Q: What does r2SCAN meta-GGA give for a Ga atom (bonded to 5 O; 2.36 Å from the defect) at interstitial H (charge +1; as a hydroxyl; nearest metals Ga at 2.4 Å, Zn at 2.4 Å, Zn at 2.5 Å, Zn at 2.8 Å and Ga at 2.9 Å) in amorphous-phase InGaZnO4 (remark: not checked against measurements; a learned potential made the glass; without the cell's charged background, about 0.2 eV higher per unit of positive charge; with the core hole its sign may differ)?
A: The initial-state Ga 1s binding-energy shift (relative to its element's mean in the defect-free film) is 0.01 eV and the initial-state Ga 1s binding-energy shift (relative to the same atom without the defect) is 0.12 eV.